DFT results

r²SCAN+rVV10 run on MgSb2O4 (P42/mbc) finished: incompressibility = 61 GPa
r²SCAN run on CaY3O2N2 (P4/mmm) finished: incompressibility = 157 GPa
r²SCAN run on Zr3Nb2Ir3 (P63/mcm) finished: incompressibility = 193 GPa
r²SCAN+rVV10 run on NaAgGaAlO4 (Pc) finished: incompressibility = 105 GPa
r²SCAN run on GaMo2ReO8 (Cm) finished: incompressibility = 202 GPa
r²SCAN+rVV10 run on Lu4C3 (I-43d) finished: incompressibility = 105 GPa
r²SCAN run on Hf3C2N (C2/m) finished: incompressibility = 259 GPa
LDA run on Ti8NbSi2 (Pbam) finished: incompressibility = 143 GPa